Computed values

We ran r²SCAN on FeReSi [No. 40] (remark: the magnetic order is undecided) and found that its net spin moment is 0.43 μB/atom.
We ran r²SCAN+U on Mn2PbCaO6 [No. 26] and found that its net spin moment is 0.60 μB/atom.
We ran r²SCAN on NbAlO3 [No. 13] and found that its net spin moment is 0.00 μB/atom.
We ran r²SCAN+rVV10 on IrO3 [No. 136] and found that its net spin moment is 0.00 μB/atom.
When MgCu2SiTe4 [No. 62] is calculated with r²SCAN+rVV10, the net spin moment is 0.00 μB/atom.
When Mg2S2O4 [No. 33] is calculated with r²SCAN, the net spin moment is 0.00 μB/atom.
We ran r²SCAN on Y4O5 [No. 215] and found that its net spin moment is 0.21 μB/atom.
When AgAlGe2As4 [I-4] is calculated with r²SCAN, the net spin moment is 0.00 μB/atom.
We ran r²SCAN on NbFeAgLiO5 [No. 36] and found that its net spin moment is 0.00 μB/atom.
We ran r²SCAN on Co2CrVSi2 [No. 189] and found that its net spin moment is 0.00 μB/atom.
We ran r²SCAN on Mo2TiN4 [No. 8] and found that its net spin moment is 0.00 μB/atom.
We ran r²SCAN on YLa5Ge4 [No. 11] (remark: the magnetic order is undecided) and found that its net spin moment is 0.00 μB/atom.
When BeNiMn6Nb4 [No. 164] is calculated with r²SCAN, the net spin moment is 0.00 μB/atom.
When Y3Sc(OH)12 [Pm] is calculated with vdW-DF3-opt2, the net spin moment is 0.00 μB/atom.
When MoGa2Si [P21/c] is calculated with r²SCAN, the net spin moment is 0.00 μB/atom.
When Ni2SeS [No. 59] is calculated with r²SCAN+rVV10, the net spin moment is 0.00 μB/atom.
When La2Co2Ru [C2/m] is calculated with r²SCAN, the net spin moment is 0.00 μB/atom.
When Sr2Li3NaS4 [No. 129] is calculated with r²SCAN+rVV10, the net spin moment is 0.00 μB/atom.
We ran r²SCAN+rVV10 on HgBe4Se5 [P3] and found that its net spin moment is 0.00 μB/atom.
We ran GGA-PBEsol on Fe4NbZr [No. 216] (remark: the magnetic order is undecided) and found that its net spin moment is 0.88 μB/atom.
When CaAs2Se4 [No. 123] is calculated with r²SCAN, the net spin moment is 0.00 μB/atom.
We ran r²SCAN on AlSrO2F [No. 9] and found that its net spin moment is 0.00 μB/atom.
When GaMnIr2 [No. 166] is calculated with r²SCAN, the net spin moment is 0.00 μB/atom.
When PdMn [No. 123] is calculated with r²SCAN (remark: the magnetic order is undecided), the net spin moment is 0.06 μB/atom.
When Al3Be3Sc2YSi3C9 [No. 173] is calculated with r²SCAN, the net spin moment is 0.00 μB/atom.
When Cu2NbHf [No. 99] is calculated with r²SCAN, the net spin moment is 0.00 μB/atom.
We ran r²SCAN on BeSr2Ba2O5 [No. 19] and found that its net spin moment is 0.00 μB/atom.
We ran r²SCAN on WBaF8 [No. 19] and found that its net spin moment is 0.00 μB/atom.
When Be12Mo [No. 139] is calculated with r²SCAN, the net spin moment is 0.00 μB/atom.
When WMgNa4O6 [No. 15] is calculated with r²SCAN+rVV10, the net spin moment is 0.00 μB/atom.
When InV3 [No. 63] is calculated with r²SCAN, the net spin moment is 0.00 μB/atom.
We ran r²SCAN+U on Cu4FeGaRh4O11 [P3m1] (remark: the magnetic order is undecided) and found that its net spin moment is 0.00 μB/atom.